Calculated properties

formula & system & functional & remark & minimum adsorbate–surface O–Ru distance [angstrom] & internal O-O bond length of the adsorbate [angstrom] \\
\hline
O2 adsorbed on Ru(0001) precovered with 1.3 (Cp) per nm² & 1.59 nm² cell & rev-vdW-DF2 & an adsorbed state may be short-lived; it may split as it lands & 1.96 & 1.49 \\